Within r²SCAN, a (11-20) slab of lithium molybdenum carbide LiMoC2 (R-3m) (t_film = 7.7 Å) is found to have a density of states within about 0.2 eV of the Fermi level of 0.209 states/eV per atom.
Within PBE+D4, LuInO3 (C2/m) (remark: doubtful: it includes the strain energy of another functional's geometry) is found to have an energy of formation of -2.55 eV/atom.
A (11-20) slab of titanium aluminum nitride TiAlN2 (P3m1) (t_film = 7.9 Å) was studied in PBEsol, where its density of states within about 0.2 eV of the Fermi level equals 0.414 states/eV per atom.
A (11-20) slab of indium gallium aluminum arsenide InGaAlAs3 (P3m1) (t_film = 10.4 Å) was studied in HSE06, where its calculated band gap equals 1.50 eV.
An isolated sheet of MoSSe (Imm2) (thickness 1 layer) was studied in MS2, where its electron affinity equals 4.07 eV.
Within LDA, the (11-20) surface of TaP (P-6m2) (8.3 Å film) (remark: doubtful) is found to have a density of states within about 0.2 eV of the Fermi level of 0.533 states/eV per atom.
Within LDA, Cd2AsP3 (C2) is found to have a transverse speed of sound in a polycrystal of 2.380 km/s and an elastic Debye temperature of 282.1 K.
Sn4S5Se3 (Cm) was studied in PBEsol, where its lattice constant a equals 12.75 Å, its lattice constant b equals 7.540 Å and its lattice constant c equals 7.367 Å.